Simulation summary

GGA-PBEsol run on Y6CoBr10 in P-1, -1% uniaxial strain along [100] (remark: doubtful: the cells may differ in a second way, such as a distortion that only some of them made, so their differences needn't come from the stated change) finished: strain averaged over the two transverse directions = 0.025 %
GGA-PBEsol run on LiNa₅Se₆ in P6̄2m, uniaxial [001] strain of -0.8% finished: strain averaged over the two transverse directions = 0.196 %
GGA-PBE run on Cu₂NF in P4̄m2, uniaxial [110] strain of +1.2% finished: strain averaged over the two transverse directions = -0.513 %
GGA-PBEsol run on VAlC₂ in P3m1, uniaxial [0001] strain of +1% finished: strain averaged over the two transverse directions = -0.214 %
GGA-PBEsol run on Bi₃Sb₂Te₅ in R3̄m, uniaxial [0001] strain of -1% finished: strain averaged over the two transverse directions = 0.281 %
GGA-PBEsol run on Hg4ZnSe5 in R3m, -1% uniaxial strain along [0001] finished: strain averaged over the two transverse directions = 0.328 %
GGA-PBEsol run on Si3Ge2Sn in P3m1, +2.25% uniaxial strain along [1-100] finished: strain averaged over the two transverse directions = -0.490 %
GGA-PBEsol run on K2NiF4-type potassium tetrafluoromanganate(II), uniaxial [110] strain of -0.75% finished: strain averaged over the two transverse directions = 0.254 %